{"compound": "tetragonal vanadyl molybdate", "space_group": "P4/n", "system": "ε_biax = -2.4% in the (001) plane", "method": "DFT (LDA)", "magnetic moment [μB/atom]": 0.08}
{"compound": "fcc iron", "space_group": "Fm-3m", "method": "DFT-PBEsol", "remark": "not the ground state", "magnetic moment [μB/atom]": 0.85, "experiment": "Fe (fcc, Fm-3m): saturation moment per atom = 2.5 μB (film, metastable fcc, epitaxial, high-spin, lattice constant 3.65 A)"}
{"compound": "orthorhombic HfTiV2O8", "space_group": "C222", "system": "ε_biax = -1.5% in the (010) plane", "method": "DFT-PBEsol", "magnetic moment [μB/atom]": 0.16}
{"compound": "orthorhombic FePtSi", "space_group": "Fdd2", "method": "DFT-PBE", "magnetic moment [μB/atom]": 0.68}
{"compound": "hexagonal Ta2CrN3", "space_group": "P-62m", "system": "at a pressure of 6 GPa", "method": "LAK", "magnetic moment [μB/atom]": 0.28}
{"compound": "hexagonal Cr2PAs", "space_group": "P-6m2", "system": "at a pressure of 6 GPa", "method": "DFT-PBE", "magnetic moment [μB/atom]": 0.97}
{"compound": "orthorhombic Fe2RuPd2Ni3", "space_group": "Pmm2", "method": "LAK", "magnetic moment [μB/atom]": 1.38}
{"compound": "VHfCN", "space_group": "P4/mmm", "method": "RPBE", "remark": "doubtful", "magnetic moment [μB/atom]": 0.31}